DFT results

In$_{2}$Ga$_{2}$Al$_{2}$N$_{3}$AsP$_{2}$ in P1, No. 1 by PET-OMat-S (machine-learned potential) => longitudinal acoustic velocity (polycrystalline average) 5.615 km/s, isotropic aggregate V$_{S}$ 3.087 km/s, elastic-constant Debye temperature T$_{D}$ 394.9 K
La$_{3}$YBi$_{3}$Sb in Amm2, No. 38 by r2SCAN => DOS near E$_{F}$ (about ±0.4 eV) 0.124 states/eV per atom, energy of mixing ΔE$_{mix}$ (reference states: La$_{3}$YSb$_{4}$ and La$_{3}$YBi$_{4}$, both in space group Cmmm) 1.950 meV/atom